amorphous indium gallium zinc oxide with an atomic ratio of In:Ga:Zn = 1:3:6, O atom (neighbours Ga at 1.86 Å (which has 4 O), Ga at 1.98 Å (4 O), Zn at 2.06 Å (4 O), Zn at 2.08 Å (4 O); 3.01 Å from the defect) at an O vacancy (charge 0; the missing O was bonded to 2 Ga and 1 Zn; nearest metals Ga at 1.3 Å, Ga at 1.7 Å, Zn at 2.3 Å, Ga at 3.1 Å and Zn at 3.1 Å)
functional: DFT-r2SCAN
remark: such values missed their lab check; a learned potential made the glass
¹⁷O quadrupole coupling C_Q (eQV_zz/h): -3.31 MHz
quadrupolar asymmetry: 0.24

amorphous InGaZnO4 (cooled at 270 K/ps), O atom (bonded to 2 In and 1 Ga; 2.74 Å from the defect) at an O vacancy holding one H (charge -1; as H on metal; the missing O was bonded to 2 In and 2 Ga; nearest metals Ga at 2.1 Å, In at 2.4 Å, Ga at 2.4 Å, In at 2.8 Å and In at 3.2 Å)
functional: HSE06 on r2SCAN geometries
remark: such values missed their lab check; a learned potential made the glass; it may ionize in a larger cell; metals trap two of the electrons, and in HSE06 such forms are almost never as stable as charge +1; includes a lasting rearrangement of the glass
¹⁷O quadrupole coupling C_Q (eQV_zz/h): 5.06 MHz

amorphous indium gallium zinc oxide with an atomic ratio of In:Ga:Zn = 3:2:1, O atom (bonded to 1 In, 1 Ga and 1 Zn at 1.85 to 2.16 Å) (the higher in coupling of 2 such), defect-free, quenched sample 1
functional: HSE06 on r2SCAN geometries
remark: such values missed their lab check; a learned potential made the glass
¹⁷O quadrupole coupling C_Q (eQV_zz/h): 6.08 MHz

amorphous indium gallium zinc oxide with an atomic ratio of In:Ga:Zn = 4:2:3, O atom (of a hydroxyl; neighbours Zn at 2.02 Å (which has 3 O), Zn at 2.06 Å (5 O), In at 2.29 Å (5 O); H at 0.978 Å; 0.98 Å from the defect) at interstitial H (charge -1; as a hydroxyl; nearest metals Zn at 2.3 Å, Zn at 2.3 Å, Zn at 2.5 Å, In at 2.7 Å and In at 3.1 Å)
functional: LAK on r2SCAN geometries
remark: such values missed their lab check; a learned potential made the glass; it may ionize in a larger cell; metals trap two of the electrons, and in HSE06 such forms are almost never as stable as charge +1
¹⁷O quadrupole coupling C_Q (eQV_zz/h): -5.45 MHz
quadrupolar asymmetry: 0.24

amorphous In-Ga oxide (In:Ga = 1:5), O atom (bonded to 3 Ga at 1.88 to 1.91 Å), defect-free, quenched sample 1
functional: LAK on r2SCAN geometries
remark: such values missed their lab check; a learned potential made the glass
¹⁷O quadrupole coupling C_Q (eQV_zz/h): 5.73 MHz

non-crystalline In-Zn oxide of metal composition In:Zn = 2:1, O atom (bonded to 2 In and 2 Zn; 3.67 Å from the defect) at interstitial H (charge -1; as H on metal; nearest metals Zn at 1.6 Å, In at 2.1 Å, In at 3.1 Å, In at 3.6 Å and Zn at 3.6 Å)
functional: HSE06 on r2SCAN geometries
remark: such values missed their lab check; a learned potential made the glass; usually not the lowest form at this charge
¹⁷O quadrupole coupling C_Q (eQV_zz/h): 2.86 MHz

amorphous indium gallium zinc oxide with an atomic ratio of In:Ga:Zn = 5:1:6, O atom (bonded to 2 In and 2 Zn; 3.64 Å from the defect) (the higher in coupling of 2 such) at an O vacancy holding one H (charge -1; as H on metal; the missing O was bonded to 1 In, 1 Ga and 1 Zn; nearest metals In at 1.7 Å, In at 2.0 Å, In at 2.3 Å, Zn at 2.3 Å and Zn at 3.7 Å)
functional: HSE06 on r2SCAN geometries
remark: such values missed their lab check; a learned potential made the glass; the structure isn't a minimum in HSE06; metals trap two of the electrons, and in HSE06 such forms are almost never as stable as charge +1
¹⁷O quadrupole coupling C_Q (eQV_zz/h): -3.39 MHz

amorphous In-Ga oxide (In:Ga = 2:1), O atom (bonded to 1 In and 2 Ga; to 2 In and 2 Ga without the defect; 3.18 Å from the defect) at interstitial H (charge +1; as a hydroxyl; nearest metals In at 2.5 Å, In at 2.6 Å, Ga at 2.6 Å, In at 2.6 Å and In at 2.7 Å)
functional: DFT-r2SCAN
remark: such values missed their lab check; a learned potential made the glass; the sign means little, as η is near 1
¹⁷O quadrupole coupling C_Q (eQV_zz/h): -3.28 MHz
quadrupolar asymmetry: 0.93

non-crystalline Ga-Zn oxide of metal composition Ga:Zn = 1:5, O atom (neighbours Zn at 1.90 Å (which has 3 O), Zn at 1.92 Å (3 O), Zn at 1.97 Å (4 O), Zn at 2.08 Å (4 O); 2.61 Å from the defect) at an O vacancy (charge +2; the missing O was bonded to 1 Ga and 3 Zn; nearest metals Zn at 2.3 Å, Zn at 2.4 Å, Ga at 2.7 Å, Zn at 2.7 Å and Zn at 3.2 Å)
functional: DFT-r2SCAN
remark: such values missed their lab check; a learned potential made the glass
¹⁷O quadrupole coupling C_Q (eQV_zz/h): 2.20 MHz
quadrupolar asymmetry: 0.80

amorphous indium gallium zinc oxide with an atomic ratio of In:Ga:Zn = 3:1:2, O atom (bonded to 3 In and 1 Zn; 3.12 Å from the defect) at interstitial H (charge -1; as a hydroxyl; nearest metals Zn at 2.3 Å, Ga at 2.4 Å, Zn at 2.7 Å, In at 2.8 Å and Ga at 2.8 Å)
functional: HSE06 on r2SCAN geometries
remark: such values missed their lab check; a learned potential made the glass; it may ionize in a larger cell; metals trap two of the electrons, and in HSE06 such forms are almost never as stable as charge +1; includes a lasting rearrangement of the glass
¹⁷O quadrupole coupling C_Q (eQV_zz/h): 2.16 MHz

non-crystalline Ga-Zn oxide of metal composition Ga:Zn = 1:2, O atom (bonded to 2 Ga and 1 Zn; to 3 Ga without the defect; 2.50 Å from the defect) at an O vacancy (charge +2; the missing O was bonded to 1 Ga and 2 Zn; nearest metals Zn at 2.1 Å, Ga at 2.5 Å, Zn at 2.5 Å, Ga at 2.6 Å and Ga at 3.7 Å)
functional: LAK on r2SCAN geometries
remark: such values missed their lab check; a learned potential made the glass
¹⁷O quadrupole coupling C_Q (eQV_zz/h): 3.87 MHz

amorphous indium gallium zinc oxide with an atomic ratio of In:Ga:Zn = 2:1:2, O atom (bonded to 1 In and 2 Zn; to 2 In and 1 Zn without the defect; 3.01 Å from the defect) at an O vacancy (charge +2; the missing O was bonded to 1 Ga and 3 Zn; nearest metals Ga at 2.1 Å, Zn at 2.2 Å, Zn at 2.3 Å, Zn at 2.7 Å and Zn at 3.2 Å)
functional: LAK on r2SCAN geometries
remark: such values missed their lab check; a learned potential made the glass; includes a lasting rearrangement of the glass
¹⁷O quadrupole coupling C_Q (eQV_zz/h): 2.36 MHz

non-crystalline Ga-Zn oxide of metal composition Ga:Zn = 5:1, O atom (of a hydroxyl; neighbours Zn at 1.95 Å (which has 5 O), Ga at 1.96 Å (5 O); H at 0.969 Å; 0.97 Å from the defect) at interstitial H (charge -1; as a hydroxyl; nearest metals Zn at 2.4 Å, Ga at 2.4 Å, Ga at 2.9 Å, Ga at 3.1 Å and Ga at 3.6 Å)
functional: LAK on r2SCAN geometries
remark: such values missed their lab check; a learned potential made the glass; metals trap two of the electrons, and in HSE06 such forms are almost never as stable as charge +1; includes a lasting rearrangement of the glass
¹⁷O quadrupole coupling C_Q (eQV_zz/h): 7.76 MHz
quadrupolar asymmetry: 0.86

amorphous indium gallium zinc oxide with an atomic ratio of In:Ga:Zn = 5:1:3, O atom (bonded to 1 In, 1 Ga and 2 Zn; 3.57 Å from the defect) at an O vacancy (charge 0; the missing O was bonded to 2 In and 2 Zn; nearest metals In at 1.4 Å, Zn at 1.8 Å, Zn at 2.6 Å, In at 2.6 Å and Zn at 3.1 Å)
functional: HSE06 on r2SCAN geometries
remark: such values missed their lab check; a learned potential made the glass; the sign means little, as η is near 1
¹⁷O quadrupole coupling C_Q (eQV_zz/h): -1.43 MHz

amorphous indium gallium zinc oxide with an atomic ratio of In:Ga:Zn = 4:1:1, O atom (bonded to 2 In and 2 Ga; 3.67 Å from the defect) at an O vacancy holding one H (charge +1; as H on metal; the missing O was bonded to 3 In and 1 Zn; nearest metals In at 2.0 Å, In at 2.2 Å, Zn at 2.3 Å, In at 2.4 Å and Zn at 3.2 Å)
functional: LAK on r2SCAN geometries
remark: such values missed their lab check; a learned potential made the glass
¹⁷O quadrupole coupling C_Q (eQV_zz/h): 3.49 MHz

non-crystalline In-Zn oxide of metal composition In:Zn = 1:1, O atom (bonded to 2 In and 2 Zn at 2.02 to 2.18 Å), defect-free, quenched sample 4
functional: DFT-r2SCAN
remark: such values missed their lab check; a learned potential made the glass
¹⁷O quadrupole coupling C_Q (eQV_zz/h): -2.37 MHz
quadrupolar asymmetry: 0.22

non-crystalline In-Zn oxide of metal composition In:Zn = 1:5, O atom (neighbours Zn at 1.95 Å (which has 4 O), Zn at 2.04 Å (5 O), In at 2.15 Å (5 O), In at 2.24 Å (4 O); 2.93 Å from the defect) at an O vacancy holding one H (charge -1; as H on metal; the missing O was bonded to 3 In; nearest metals In at 2.1 Å, In at 2.1 Å, In at 2.3 Å, In at 3.5 Å and Zn at 3.5 Å)
functional: HSE06 on r2SCAN geometries
remark: such values missed their lab check; a learned potential made the glass; it may ionize in a larger cell; metals trap two of the electrons, and in HSE06 such forms are almost never as stable as charge +1; the sign means little, as η is near 1
¹⁷O quadrupole coupling C_Q (eQV_zz/h): 1.68 MHz
quadrupolar asymmetry: 0.91

amorphous In2O3, O atom (bonded to 4 In; 3.03 Å from the defect) at interstitial H (charge -1; as H on metal; nearest metals In at 1.8 Å, In at 2.3 Å, In at 2.5 Å, In at 2.5 Å and In at 3.2 Å)
functional: LAK on r2SCAN geometries
remark: such values missed their lab check; a learned potential made the glass; usually not the lowest form at this charge
¹⁷O quadrupole coupling C_Q (eQV_zz/h): 1.47 MHz

non-crystalline In-Ga oxide of metal composition In:Ga = 3:1, O atom (bonded to 1 In and 2 Ga; 3.34 Å from the defect) at interstitial H (charge -1; as H on metal; nearest metals In at 1.7 Å, Ga at 2.3 Å, In at 3.0 Å, Ga at 3.2 Å and Ga at 3.2 Å)
functional: DFT-r2SCAN
remark: such values missed their lab check; a learned potential made the glass; the structure isn't a minimum in HSE06; usually not the lowest form at this charge; includes a lasting rearrangement of the glass
¹⁷O quadrupole coupling C_Q (eQV_zz/h): 4.75 MHz
quadrupolar asymmetry: 0.57

amorphous In-Ga-Zn oxide (In:Ga:Zn = 1:1:4), O atom (bonded to 4 Zn; 3.12 Å from the defect) at interstitial H (charge -1; as H on metal; nearest metals Zn at 1.7 Å, Zn at 1.8 Å, Zn at 2.4 Å, Zn at 2.6 Å and Zn at 2.6 Å)
functional: DFT-r2SCAN
remark: such values missed their lab check; a learned potential made the glass; usually not the lowest form at this charge
¹⁷O quadrupole coupling C_Q (eQV_zz/h): -1.94 MHz
quadrupolar asymmetry: 0.71

non-crystalline In-Zn oxide of metal composition In:Zn = 1:3, O atom (bonded to 2 In and 2 Zn; 2.94 Å from the defect) at an O vacancy (charge 0; the missing O was bonded to 1 In and 3 Zn; nearest metals Zn at 1.7 Å, Zn at 1.8 Å, In at 2.0 Å, Zn at 2.4 Å and In at 3.3 Å)
functional: DFT-r2SCAN
remark: such values missed their lab check; a learned potential made the glass
¹⁷O quadrupole coupling C_Q (eQV_zz/h): 1.54 MHz
quadrupolar asymmetry: 0.42

amorphous indium gallium zinc oxide with an atomic ratio of In:Ga:Zn = 1:3:2, O atom (bonded to 2 Ga and 1 Zn; 2.98 Å from the defect) at an O vacancy (charge 0; the missing O was bonded to 3 Ga; nearest metals Ga at 1.4 Å, Ga at 1.7 Å, Ga at 1.9 Å, Zn at 3.5 Å and Zn at 3.5 Å)
functional: DFT-r2SCAN
remark: such values missed their lab check; a learned potential made the glass
¹⁷O quadrupole coupling C_Q (eQV_zz/h): 5.47 MHz
quadrupolar asymmetry: 0.77

amorphous indium gallium zinc oxide with an atomic ratio of In:Ga:Zn = 2:1:1, O atom (bonded to 2 In and 2 Zn at 2.06 to 2.16 Å), defect-free, quenched sample 2
functional: r2SCAN with semicore states
remark: such values missed their lab check; a learned potential made the glass
¹⁷O quadrupole coupling C_Q (eQV_zz/h): -2.29 MHz

non-crystalline Ga-Zn oxide of metal composition Ga:Zn = 1:1, O atom (bonded to 4 Zn; 2.90 Å from the defect) at an O vacancy (charge 0; the missing O was bonded to 1 Ga and 3 Zn; nearest metals Ga at 1.6 Å, Zn at 1.8 Å, Zn at 2.5 Å, Zn at 2.7 Å and Ga at 3.6 Å)
functional: LAK on r2SCAN geometries
remark: such values missed their lab check; a learned potential made the glass
¹⁷O quadrupole coupling C_Q (eQV_zz/h): -2.86 MHz

amorphous In-Ga-Zn oxide (In:Ga:Zn = 1:1:2), O atom (bonded to 1 In and 2 Zn; 2.15 Å from the defect) at an O vacancy (charge +2; the missing O was bonded to 2 In and 2 Zn; nearest metals In at 2.0 Å, Zn at 2.4 Å, In at 2.5 Å, Zn at 3.2 Å and Zn at 3.3 Å)
functional: DFT-r2SCAN
remark: such values missed their lab check; a learned potential made the glass; includes a lasting rearrangement of the glass
¹⁷O quadrupole coupling C_Q (eQV_zz/h): -3.45 MHz
quadrupolar asymmetry: 0.41

amorphous indium gallium zinc oxide with an atomic ratio of In:Ga:Zn = 2:2:1, O atom (bonded to 1 In, 1 Ga and 1 Zn; 3.82 Å from the defect) at interstitial H (charge -1; as H on metal; nearest metals Ga at 1.6 Å, In at 2.5 Å, Zn at 3.3 Å, Zn at 3.3 Å and In at 3.3 Å)
functional: DFT-r2SCAN
remark: such values missed their lab check; a learned potential made the glass; usually not the lowest form at this charge
¹⁷O quadrupole coupling C_Q (eQV_zz/h): 4.51 MHz
quadrupolar asymmetry: 0.25

amorphous In-Ga-Zn oxide (In:Ga:Zn = 3:1:1), O atom (bonded to 4 In; 3.93 Å from the defect) at interstitial H (charge +1; as a hydroxyl; nearest metals In at 2.6 Å, In at 2.7 Å, Zn at 2.9 Å, In at 2.9 Å and In at 3.1 Å)
functional: LAK on r2SCAN geometries
remark: such values missed their lab check; a learned potential made the glass
¹⁷O quadrupole coupling C_Q (eQV_zz/h): 2.12 MHz

non-crystalline In-Ga oxide of metal composition In:Ga = 1:2, O atom (bonded to 3 Ga; 2.55 Å from the defect) at an O vacancy holding two H (charge 0; as two H on metals; the missing O was bonded to 1 In and 2 Ga; nearest metals Ga at 1.9 Å, In at 2.4 Å, In at 3.1 Å, Ga at 3.3 Å and Ga at 3.4 Å)
functional: LAK on r2SCAN geometries
remark: such values missed their lab check; a learned potential made the glass; includes a lasting rearrangement of the glass
¹⁷O quadrupole coupling C_Q (eQV_zz/h): 7.18 MHz

amorphous In-Ga-Zn oxide (In:Ga:Zn = 1:4:1), O atom (bonded to 2 Ga and 1 Zn; 3.43 Å from the defect) at an O vacancy holding one H (charge +1; as H on metal; the missing O was bonded to 3 Ga; nearest metals Ga at 1.8 Å, Ga at 2.3 Å, Ga at 2.8 Å, Ga at 3.0 Å and Ga at 3.1 Å)
functional: DFT-r2SCAN
remark: such values missed their lab check; a learned potential made the glass
¹⁷O quadrupole coupling C_Q (eQV_zz/h): 5.15 MHz
quadrupolar asymmetry: 0.64

Ga2O3 in the amorphous state, O atom (bonded to 3 Ga; 1.95 Å from the defect) at an O vacancy (charge +2; the missing O was bonded to 3 Ga; nearest metals Ga at 2.2 Å, Ga at 2.4 Å, Ga at 2.7 Å, Ga at 3.4 Å and Ga at 3.5 Å)
functional: DFT-r2SCAN
remark: such values missed their lab check; a learned potential made the glass
¹⁷O quadrupole coupling C_Q (eQV_zz/h): 5.15 MHz
quadrupolar asymmetry: 0.88